Computed values

Calculations on CrVTe2I [Pnma] with r²SCAN yield a formation energy of -0.57 eV per atom.